| Crystal | Symmetry | Case | expt. | Theory | Remark | E_vac − EF [eV] |
|---|---|---|---|---|---|---|
| Hf2TiC3 | No. 164 | (10-10)-oriented surface, 11.1 Å film | - | PBEsol | - | 3.64 |
| CuO (copper(II) oxide) | - | isolated sheet | - | PBEsol | - | 4.93 |
| WCuAl4 | No. 67 | (110)-oriented surface, 6.7 Å film | - | PBEsol | - | 4.35 |
| HfTaSe4 | C2/m | sheet, 1 layer | - | LDA | - | 4.93 |
| VS2 (vanadium disulfide) | - | isolated sheet | - | PBEsol | - | 5.51 |
| C40 TaSi2 | P6222 | (0001) surface, 4.4 Å film | TaSi2 (P6222): work function 4.71 eV (298 K) | PBEsol | - | 4.65 |
| rutile vanadium dioxide | No. 136 | (100)-oriented surface, 6.9 Å film | VO2 (P21/c): work function 4.81 eV | LDA | - | 6.19 |
| PbSn | No. 51 | (110)-oriented surface, 11.8 Å film | - | PBEsol | - | 3.86 |
| Mn3Ir | No. 194 | (0001)-oriented surface, 8.0 Å film | - | PBE | doubtful | 4.77 |
| ZrTi5N6 | No. 12 | (100)-oriented surface, 6.4 Å film | - | r2SCAN+rVV10 | - | 2.95 |
| TaMoSe4 | Cm | sheet, 1 layer | - | r2SCAN+D3(BJ) | - | 5.60 |
| ZrTiN2 | No. 123 | (110)-oriented surface, 4.4 Å film | - | LDA | - | 2.91 |
| CuBr2 (cupric bromide) | No. 12 | isolated sheet, 2 layers | - | PBE+D3(BJ) | - | 5.93 |
| HfSeTe | No. 156 | isolated sheet, 4 layers | - | PBE+D3(BJ) | doubtful | 4.75 |
| TiMoN2 | No. 187 | (11-20)-oriented surface, 4.3 Å film | - | PBEsol | - | 3.91 |
| TiTaN2 | P-3m1 | (10-10) surface, 12.7 Å film | - | r2SCAN+SOC | - | 4.18 |
| MnGa2S4 | - | sheet | - | LDA | doubtful | 5.81 |
| PtIn2 | - | (111)-cut slab, about 15 Å thick, with Ga for the outermost In | - | PBEsol | - | 4.40 |
| V2HfTa2C5 | No. 71 | (010)-oriented surface, 6.6 Å film | - | r2SCAN | - | 3.49 |
| Mo (molybdenum) | - | (001)-oriented surface, 9.4 Å film | work function 4.5 eV (single crystal, (001) face, thermionic emission) | LDA | - | 4.19 |
| B19 TiPt | Pmma | (100) surface, 11.4 Å film | - | r2SCAN | - | 4.07 |
| AuCu | No. 59 | (100)-oriented surface, 4.2 Å film | - | LDA | - | 5.20 |
| TaWGe2Si2 | No. 38 | (010)-oriented surface, 4.6 Å film | - | PBE | - | 4.43 |
| TaAl12 | No. 204 | (001)-oriented surface, 3.8 Å film | - | r2SCAN | - | 4.31 |
| Ti3SeS2 | No. 8 | (010)-oriented surface, 6.5 Å film | - | PBEsol | doubtful | 3.86 |
| AgZn3 | P-6m2 | (11-20) surface, 4.3 Å film | - | PBE | - | 4.05 |
| FeNiB2 | No. 31 | (100)-oriented surface, 4.6 Å film | - | PBE | doubtful | 5.18 |
| AuIn2 | No. 225 | (110)-oriented surface, 4.6 Å film | - | LDA | doubtful | 4.28 |
| Ru2CoAl3 | No. 65 | (100)-oriented surface, 4.1 Å film | - | r2SCAN | - | 4.76 |
| Nb2Mo3 | No. 12 | (100)-oriented surface, 13.0 Å film | - | PBEsol | - | 4.11 |
| In | Im-3m | (110) surface, 13.5 Å film | In (I4/mmm): work function 4.09 eV (polycrystal, photoelectric effect) | PBE | - | 3.82 |
| orthorhombic PdSn | - | (100)-oriented surface, 6.2 Å film | - | PBE | - | 4.20 |